β-phase Si3N4(0001) with surface group densities of 6.0 nm⁻² (NH2) and 6.0 nm⁻² (NH), reaction N-BCl2* + N2H4 → N-BCl(NHNH2)* + HCl (co-reactant's ligand exchange; following N-H* + BCl3 → N-BCl2* + HCl; the grafted B is bonded to one NH of the surface), cell cross-section 1.50 nm² parallel to the surface by r2SCAN+rVV10 -> zero-point vibrational energy (ZPVE) correction to the barrier height, measured from the adsorbed state -0.04 eV, ZPE contribution to the saddle-point energy relative to the separated reactants 0.09 eV, ZPE contribution to the adsorption energy of the precursor state before reaction 0.13 eV, ZPE correction to the reaction energy, separated reactants → separated products -0.06 eV
H–Si(100)(2×1) with one Si–H bond per dimer atom, surface Si atom (bonded to 3 Si, and to O of the adsorbate; level with the adsorbate-free surface's top heavy atom) beside reacted trifluoroacetylacetone (enol) (turned into C5H6F3O2 (with H from the slab, on Si)), surface coverage 0.85 nm⁻² by r2SCAN ΔSCF on r2SCAN+rVV10 geometries (remark: its lab check passed, but had no case like this; other products may be lower) -> EB(Si 2p3/2) (adsorbate-free surface E_vac = 0, calibrated to one experimental line) 104.83 eV, EB(Si 2p3/2) − EB(substrate Si 2p3/2) 0.98 eV, initial-state term of ΔEB(Si 2p3/2) relative to the substrate line 0.66 eV, final-state (screening) contribution to the Si 2p3/2 binding energy shift from the substrate line 0.32 eV
amorphous indium gallium zinc oxide with an atomic ratio of In:Ga:Zn = 5:1:6, Zn atom (bonded to 5 O; to 4 O without the defect; 3.60 Å from the defect) at an O vacancy holding two H (charge 0; as two H on metals; the missing O was bonded to 3 In; nearest metals In at 2.0 Å, In at 2.4 Å, In at 2.5 Å, In at 2.6 Å and In at 3.1 Å) by r2SCAN (remark: not checked against measurements; a learned potential made the glass; includes a lasting rearrangement of the glass; with the core hole its sign may differ) -> initial-state Zn 1s core-level shift (CLS) from the mean Zn binding energy in the defect-free film 0.06 eV, initial-state ΔBE(Zn 1s) vs. the same atom without the defect -0.18 eV
gaseous As4O6 (SMILES O1[As]2O[As]3O[As]1O[As](O2)O3), from the crystal with space group Fd-3m, 2 formula units per primitive cell by rev-vdW-DF2 -> dipole moment μ 0.01 D, minimum harmonic wave number 172 cm-1, average arsenic–oxygen bond length 1.821 Å
gas-phase reaction SnI → Sn + I by PBE0-D3(BJ) (remark: spin-orbit coupling is treated only roughly) -> Sn-I internuclear distance to the outgoing ligand in the undissociated reactant 2.717 Å, overall Wiberg-Mayer bond order between the leaving ligand and the rest of the complex 1.22, relaxed force constant of the bond that breaks 139 N/m, Bader charge of the leaving ligand in the reactant -0.47 e, electronic dissociation energy to unrelaxed fragments 303 kJ mol⁻¹
α-AlF3, As_F by r2SCAN with HSE06 band edges (remark: the host's gap may be too narrow) -> (+/0) charge transition level above the VBM 5.45 eV, (+/0) charge transition level below the CBM 5.06 eV, (0/−) charge transition level above the VBM 7.39 eV, (0/−) charge transition level below the CBM 3.13 eV, (−/2−) charge transition level above the VBM 9.30 eV, (−/2−) charge transition level below the CBM 1.22 eV
amorphous Ta2O5 with 4.7 OH per nm², carrying the product of O-H* + Ru(tmm)(CO)3 → O-Ru(CO)3(tmm·H)*, H2 adsorbed, 1.27 nm² cell, gas at 10 Pa by transition-state theory on r2SCAN+rVV10 (remark: not checked against measurements; one patch of a glass that a learned potential made; the slab has a lower form) -> log₁₀ of the equilibrium fractional surface coverage of the undissociated molecule at 250 °C, reactions excluded -5.3
gaseous WF2Cl3, name: trichlorodifluorotungsten by CCSD(T)//ωB97X-D3(BJ) (remark: not checked against measurements) -> ionisation energy (vertical) 9.10 eV, adiabatic ionization energy 8.68 eV, vertical electron affinity 2.70 eV, adiabatic electron affinity 3.13 eV, vertical detachment energy of the anion 3.48 eV
silicon-rich hydrogenated amorphous silicon nitride (SiN:H) with 13% H (modelled as Si52N56H16), reaction Si-N + H2O → Si-OH + H-N of one molecule with one Si-N bond, at one 1.75 Å bond picked as typical, with the attacked Si bonded to 1 H and 3 N, and the leaving N to 3 Si at angles of 108° and 125° to the bond by r2SCAN+rVV10 (remark: this method missed its lab check on reaction energies; the glass is a bond-switching model; the attacked bond doesn't fully break) -> reaction energy relative to the gas-phase molecule and the pristine glass (negative = exothermic) 0.92 eV
SiC* → C* + Si* on Rh(111) by r2SCAN+rVV10//rev-vdW-DF2 (remark: not checked against measurements; the slab's lower magnetic state isn't used) -> reaction energy with each species adsorbed separately -0.60 eV
adsorbate-free Cu(111) against model SiOCH (methylated a-SiO2, 2.8 Si-bound CH3 and 1.4 OH per square nanometre), initial uptake of AlCl3 with no inhibitor, precursor supplied at 10 Pa by transition-state theory on rev-vdW-DF2//r2SCAN+rVV10 (no better than guessing on published processes) (remark: this method missed its lab check on sticking probabilities; first steps on ideal surfaces, not a film's selectivity; one patch of a glass that a learned potential made; the limits are for a further step that takes 1 s or no time; the slab may have a lower form; this approach missed its lab check on selectivity; uptake on Cu(111) may be too high) -> lower limit of log_10[R_uptake(Cu(111))/R_uptake(SiOCH)] at 150 °C -3.7, lower limit of log_10[R_uptake(Cu(111))/R_uptake(SiOCH)] at 250 °C -6.0, lower limit of log_10[R_uptake(Cu(111))/R_uptake(SiOCH)] at 350 °C -7.4, upper bound for the uptake rate on Cu(111) relative to that on SiOCH, as log10, at 150 °C 0.0, upper bound for the uptake rate on Cu(111) relative to that on SiOCH, as log10, at 250 °C 0.0, upper bound for the uptake rate on Cu(111) relative to that on SiOCH, as log10, at 350 °C 0.2
α-Al2O3 [R-3c, #167], O_i–O_i, charge +1, spin 1/2, about C1 symmetry, nucleus: O with 1 O at 1.39 Å and 2 Al at 1.79 to 1.84 Å, part of the defect, 3.36 Å from the atom with the most spin by r2SCAN on HSE06 geometries -> ¹⁷O quadrupole coupling constant -18.8 MHz, atomic spin population (Voronoi partitioning) 0.015 electrons